When ScTaS2 (P-6m2, hexagonal) is calculated with DFT (PBE), the lowest optical phonon at the zone centre (negative if imaginary) is -53.18 cm⁻¹.
When bismuth scandate (BiScO3) (R3c, rhombohedral) is calculated with DFT (PBE), the energy of formation is -2.37 eV per atom.
We ran DFT (PBE) on ZnSiO3 (Pnma) and found that its lowest optical phonon at the zone centre (negative if imaginary) is 147.6 cm⁻¹.
When AlNi2Ti2Sb (R3m, rhombohedral) (-0.8% (0001) biaxial strain) is calculated with DFT (PBEsol), the mean electron mass is 0.82 electron masses.
We ran optB88-vdW on Te3MoO12 (R-3, rhombohedral) (-0.5% (0001) biaxial strain) and found that its theoretical smallest direct gap is 1.287 eV.
We ran SevenNet-0 (machine-learned potential) on Lu3InO6 (Pm, monoclinic) and found that its volume is 14.1 Å³ per atom.
When ReMoSSe3 (P3m1, trigonal) (under an applied pressure of 4 GPa) is calculated with PBE+D3(BJ), the volume is 17.7 Å³ per atom.
When LuGaO3 (P63/mmc) (+1% biaxial strain in the (0001) plane, other dimensions held) is calculated with DFT-LDA (remark: doubtful: it includes the strain energy of another functional's geometry), the energy relative to the unstrained cell is 6.980 meV/atom.
When BiLiCl4 (C2/m, monoclinic) is calculated with MACE-MPA-0+D3(BJ) (machine-learned potential), the volume is 25.5 Å³ per atom.
We ran DFT (r2SCAN) on Ge7SeTe6 (R3, rhombohedral) ((0001) plane strained biaxially by -3.6%, remaining dimensions unchanged) and found that its mean in-plane stress, positive in tension is -4.737 GPa.
When GaIn3P3As (Pmm2, orthorhombic) is calculated with DFT (PBE) (remark: doubtful: it includes the strain energy of another functional's geometry), the energy of formation is -0.26 eV per atom.
When tiemannite (mercury selenide) (+1.2% (111) biaxial strain) is calculated with r2SCAN+rVV10, the theoretical band gap is 0.00 eV. In experiments on unstrained HgSe (F-43m), the band gap is 0.0 eV (zero-gap material).
When PbSiP2 (P3m1, trigonal) is calculated with DFT (PBE), the theoretical band gap is 0.27 eV.
When Sr2RuTiO6 (P4/mmm) (-0.8% biaxial strain in the (001) plane) is calculated with DFT (PBE) (remark: doubtful), the net moment is 0.07 μB per atom.
When strontium cyanamide (SrCN2) (R-3m, rhombohedral) is calculated with DFT (PBEsol) (remark: doubtful), the density of states within about 0.2 eV of the Fermi level is 0.146 states/eV per atom.
We ran Tersoff (force field) on SiGe (P3m1, trigonal) (-0.75% (0001) biaxial strain) and found that its lowest optical phonon at the zone centre (negative if imaginary) is 101.7 cm⁻¹.